{"formula": "Ti4CuSi4", "sg": "No. 12", "case": "neutral V_Ti defect (7-fold site), 27-atom cell", "xc": "HSE", "electronic DOS in a window of about ±0.4 eV centered on the Fermi energy [states/eV per atom]": 0.383}